Calculated properties

We ran GGA-PBEsol on the neutral O vacancy (site 4 of 4) in Mg₅ZnO₆ (Cmmm) (24-atom simulation cell) and found that its average outward movement of the atoms coordinating the defect site is -0.033 angstrom and its maximum atomic displacement in the host lattice is 0.262 angstrom.
When a neutral Ga-on-In antisite (site 3 of 3) in InGaN₂ (P3m1) (36-atom simulation cell) is calculated with GGA-PBEsol, the average outward movement of the atoms coordinating the defect site is -0.162 angstrom and the maximum atomic displacement in the host lattice is 0.194 angstrom.
We ran r²SCAN on the neutral Si vacancy (site 4 of 5) in SiGe (P1) (30-atom simulation cell) and found that its average outward movement of the atoms coordinating the defect site is -0.227 angstrom and its maximum atomic displacement in the host lattice is 0.366 angstrom.
We ran GGA-PBEsol on a neutral Si-on-C antisite (4-fold site) in TaSiC₂ (P6₃mc) (32-atom simulation cell) and found that its average outward movement of the atoms coordinating the defect site is 0.316 angstrom and its maximum atomic displacement in the host lattice is 0.728 angstrom.
We ran r²SCAN on the neutral Sb vacancy (next to 4 In) in In₃Ga₂As₃Sb₂ (Cm) (30-atom simulation cell) and found that its average outward movement of the atoms coordinating the defect site is -0.333 angstrom and its maximum atomic displacement in the host lattice is 0.572 angstrom.
We ran PBE+D3(BJ) on the neutral S vacancy (site 1 of 7) in NbW₃S₇Se (Pm) (24-atom simulation cell) and found that its average outward movement of the atoms coordinating the defect site is -0.049 angstrom and its maximum atomic displacement in the host lattice is 0.082 angstrom.
We ran GGA-PBE on the neutral Si vacancy in Co₂ZrSi₂ (Fmmm) (biaxially strained by -1% in the (110) plane (ordered-cell indices), supercell of 25 atoms) and found that its average outward movement of the atoms coordinating the defect site is -0.149 angstrom and its maximum atomic displacement in the host lattice is 0.216 angstrom.
When the neutral C vacancy (next to 1 Nb, 1 Ta and 4 Ti) in TiTaNbC₃ (I4mm) (30-atom simulation cell) is calculated with r²SCAN, the average outward movement of the atoms coordinating the defect site is 0.127 angstrom and the maximum atomic displacement in the host lattice is 0.162 angstrom.